| crystal | system | functional | remark | result |
|---|---|---|---|---|
| slab model of the monoclinic HfO₂ (001) surface (P21/c, free-standing, 6 cation layers) | 2 O replaced by NH on each surface per 26 Å² cell | one-shot HSE06 on r2SCAN+rVV10 orbitals and geometries | not checked against measurements; sensitive to the arrangement of H; the k-mesh can miss a band edge | mean IE of the two faces 6.11 eV; depth of the conduction band minimum below the vacuum level, averaged over both faces 1.55 eV; calculated E_gap (counting any surface states) 4.6 eV |
| free-standing (112̄0)-cut membrane of corundum-structured Ga₂O₃ (R3̄c) comprising 4 cationic layers | indices defined for lattice constants 5.0, 5.0, 13.4 Å, nothing adsorbed | one-shot HSE06 on r2SCAN+rVV10 orbitals and geometries | not checked against measurements; it may have no barrier to the lower form; only metastable; the k-mesh can miss a band edge | IE (higher-E_vac face) 8.28 eV; IP (surface with the lower vacuum level) 8.00 eV; electron affinity (EA) at the higher-vacuum-level face 5.02 eV; E_vac − E_CBM on the side where the vacuum level is lower 4.73 eV; calculated E_gap (counting any surface states) 3.3 eV |
| slab model of the monoclinic ZrO₂ (111) surface (P21/c, free-standing, 5 cation layers) | adsorbate-free (2 × 1) surface unit cell | one-shot HSE06 on r2SCAN+rVV10 orbitals and geometries | not checked against measurements; the k-mesh can miss a band edge | mean IE of the two faces 7.86 eV; depth of the conduction band minimum below the vacuum level, averaged over both faces 2.43 eV; calculated E_gap (counting any surface states) 5.4 eV |
| free-standing (0001) film of 4 cation layers cut from layered hexagonal (P63/mmc) AlN | indices defined for lattice constants 3.3, 3.3, 4.1 Å, nothing adsorbed | one-shot HSE06 on r2SCAN+rVV10 orbitals and geometries | this method missed its lab check; the k-mesh can miss a band edge | ionisation energy I from bulk Ev (mean of top and bottom faces) 5.57 eV |